Within rev-vdW-DF2, the band of the Si-O stretch of O bonded to Hf and Si (mixed with the Hf-O stretch of O bonded to Hf and Si; one mode per cell) at the reacting site before the step O-HfCl3* + HCOOH → O-HfCl2(O2CH)* + HCl (earlier: HfCl4 binds at O-H and loses Cl as HCl) on alpha-cristobalite SiO2 (101) surface carrying 4.9 × 10¹⁴ single silanols/cm² (1.6 nm² cell) is found to have an average length of the stretching bonds of 1.631 Å.